ThTe2 [Immm]
functional: r2SCAN+rVV10
V/N: 32 A^3/atom